rev-vdW-DF2 predicts that the band of the O-H stretch of hydrogen-bonded OH bonded to Si (one mode per cell) at the reacting site after the step O-Ru(C5H5)* + HCOOH → O-Ru(O2CH)* + CpH (earlier: RuCp2 binds at O-H and loses Cp as CpH) on hydroxylated α-cristobalite SiO2(101) (single silanols, 4.9 OH/nm²) (1.6 nm² cell) (remark: the product may have lower forms) has an average length of the bonds undergoing the stretching vibration of 0.989 angstrom.